Calculated properties

At the DFT-r2SCAN level, a Ga atom (bonded to 4 O; 3.84 Å from the defect) at an O vacancy holding one H (charge -1; as H on metal; the missing O was bonded to 1 In and 2 Ga; nearest metals In at 1.8 Å, Ga at 1.8 Å, Ga at 2.4 Å, Zn at 2.8 Å and In at 2.9 Å) in amorphous In-Ga-Zn oxide (In:Ga:Zn = 2:3:1) (remark: not checked against measurements; a learned potential made the glass; metals trap two of the electrons, and in HSE06 such forms are almost never as stable as charge +1; without the cell's charged background, about 0.2 eV higher per unit of positive charge; with the core hole its sign may differ) shows a Ga 1s binding energy shift without final-state effects, relative to the Ga average in the defect-free film of 0.06 eV and an initial-state gallium 1s core-electron binding energy minus that of the same atom without the defect of -0.04 eV.

At the RPBE ΔSCF on r²SCAN+rVV10 geometries level, a surface Ti atom (bonded to 5 N, and to Cl of the adsorbate; 0.1 Å below the adsorbate-free surface's top heavy atom; one of 2 alike) beside intact adsorbed SiCl2 on clean (100)-oriented TiN surface (coverage 0.86 × 10¹⁴ cm⁻²) (remark: its lab check passed, but had no case like this; its calibration, in a metal, may not carry over) shows a Ti 2p3/2 core-level binding energy (CLBE, Fermi-level reference, aligned to one measured peak) of 454.76 eV.

According to RPBE//r²SCAN+rVV10, the reaction H2S(g) → SH* + H* (dissociative adsorption; SH goes to the Ga atom and H to the P atom) at two bonded surface atoms (bare Ga and bare P) on clean (110) surface of GaP (1.25 nm² surface cell) (remark: not checked against measurements) has an adsorption energy E_ads of the reactant (negative = exothermic) of -0.33 eV and a product energy relative to the isolated reactants of -0.61 eV.

At the HISS level, F occupying the oxygen site in amorphous 3:1:1 In-Ga-Zn oxide (where the host O had one 2.07 Å bond to Zn and three bonds to In of 2.12, 2.16 and 2.22 Å) (remark: a learned potential made the glass; not checked against measurements; one site in one model) shows a Fermi level, counted upwards from the conduction band minimum, at which the ion takes two electrons and parts into a neutral O vacancy and a distant ion (charge +1) of 0.46 eV.

At the rev-vdW-DF2 level, an ordered monolayer of the carboxylic acid C7HF5O2 (R-COOH → RCOO* + ½ H2, R = pentafluorophenyl) on unmodified platinum (111) (3 molecules per square nanometre, with 1 in the computational cell) (remark: this kind of calculation missed its lab check) shows a molecular layer thickness, taken as the vertical distance from the uncoated surface's top atom to the layer's top atom, H not counted of 8.3 Å.

According to DFT-r2SCAN, vacancy-mediated platinum diffusion in hexagonal MoC (molybdenum monocarbide) [P6̄m2, No. 187] (at a Mo lattice site with a paired Mo vacancy, rich limits bounded by the pure elements or by spontaneously forming vacancies, no competing compounds included) (remark: this method missed its lab check; diffusion in real samples may be far faster) has a Q with thermal equilibrium vacancies (Mo-rich limit) of 8.52 eV and a Q with thermal equilibrium vacancies (C-rich limit) of 8.10 eV.

At the level of a mean-field microkinetic model on r²SCAN+rVV10//rev-vdW-DF2 (worse than guessing on published processes), thermal ALD of MoSi2 on Si-terminated tetragonal MoSi2(112) from MoH2Cp2, then SiH3Cl (doses: 10 Pa for 2 s then 100 Pa for 10 s, with 5 s purges) (remark: this model missed its lab check; growth from the precursor alone may be false; the model has no sink for the precursor's carbon, so any that stays limits growth; some by-products' volatility is assumed; saturation is unsure, as dense layers rebuild the surface; no growth of MoSi2; that may be false, as this functional puts deposition too far uphill) shows a net Mo growth per cycle at 100 °C of 0.00 atoms/nm², a net Si growth per cycle at 100 °C of 0.00 atoms/nm², a net Mo growth per cycle at 200 °C of 0.00 atoms/nm² and a net Si growth per cycle at 200 °C of 0.00 atoms/nm².

At the LAK on r²SCAN geometries level, a Zn atom (bonded to 4 O; 3.43 Å from the defect) at an O vacancy (charge +2; the missing O was bonded to 1 In, 1 Ga and 2 Zn; nearest metals Zn at 2.2 Å, Ga at 2.3 Å, Zn at 2.4 Å, In at 2.6 Å and Zn at 3.4 Å) in a-In–Ga–Zn–O with cation ratio In:Ga:Zn = 2:1:3 (remark: such values missed their lab check; a learned potential made the glass; the sign means little, as η is near 1) shows a C_Q(⁶⁷Zn) of 18.5 MHz.

According to DFT-HSE06, the tantalum-yttrium pair (Ta_Hf–Y_Hf) in baddeleyite-type hafnium dioxide (charge +1, spin 1/2, about C1 symmetry, nucleus: Ta with 7 O at 1.90 to 2.20 Å, part of the defect, 3.71 Å from the atom with the most spin) has a net spin within the atom's Voronoi cell of -0.001 electrons, a s-orbital spin population in the atom's PAW sphere of -0.001 electrons and a d-projected spin magnetization within the atom's PAW sphere of -0.001 electrons.

At the rev-vdW-DF2 level, the reaction AlH(iPr-amd)* → Al(iPr-amd)* + H* on Co(0001) (iPr-amd: N,N'-diisopropylacetamidinate) shows a ΔE_ZPE‡ for the forward reaction of -0.07 eV.

At the r²SCAN-D4/SMD//B3LYP-D4 level, Si-H bond oxidation by H₂O₂ in aqueous solution (Si cluster model SiH(SiH₃)₂-H) (stepwise oxidative pathway, 1 M etchant, 2 added explicit waters) (remark: this method missed its lab check) shows an effective activation Gibbs energy at 25 °C (maximum rise above the lowest preceding minimum, reactants included) of 113.1 kJ mol⁻¹ and a per-bond log10 TST rate (rate in s⁻¹) for 1 M etchant at T = 25 °C of -7.0.

According to PBEsol ΔSCF on r²SCAN geometries, the yttrium-vacancy pair (Y_Hf–V_O) in hafnon (hafnium orthosilicate) (charge +1, atom: O with 2 Si at 1.65 to 1.76 Å and 1 Hf at 2.29 Å, 4.2 Å from the defect) (remark: such values missed their lab check) has an EB(O 1s) − EB(O 1s, perfect crystal) of 1.49 eV.